Calculated properties

Q: What does DFT-PBEsol give for a neutral Zn vacancy in Mg3Zn2O5 [C2/m] (30-atom cell, from the pure elements)?
A: The defect formation enthalpy ΔH_f is 4.7 eV.

Q: What does DFT (LDA) give for a (100) thin film of MgPb (≈11-Å-thick layer with the outermost Mg substituted by Li, indices in the ordered crystal's lattice basis)?
A: The calculated energy band gap is 0.0 eV.